Simulation summary

Formula  Symmetry  Method  Result
orthorhombic Rb2Mn3Se4  #72  r²SCAN+rVV10  shortest Mn–Se distance 2.52 Å; shortest Rb–Se distance 3.54 Å
monoclinic MgNbF6  #12  r²SCAN  first-order pressure coefficient of the electronic gap 52.8 meV/GPa; calculated bandgap volume deformation potential α_V -0.97 eV; slope of ln(magnetic moment) vs. ln(volume) 0.00; bulk modulus of elasticity 18.4 GPa